- BiNaO₈S₂ in No. 11: r2SCAN Bi quadrupolar coupling constant C_Q (absolute value) 97.5 MHz, max. NQR freq. (Bi) 14.9 MHz